Crystal & Case & Theory & Remark & net GPC (Ni, 200 °C) [atoms/nm²] \\
\hline
Ni grown on Ni(111) by thermal ALD with NiCp2 as the precursor and NH$_3$ then H$_2$ as sequential co-reactants & doses: 10 Pa for 2 s then 100 Pa for 10 s then 100 Pa for 10 s, with 5 s purges & a mean-field microkinetic model on optB88-vdW//rev-vdW-DF2 (worse than guessing on published processes) & this model missed its lab check; the model has no sink for the precursor's carbon, so any that stays limits growth; self-limited growth, with solid C favoured & 0.33 \\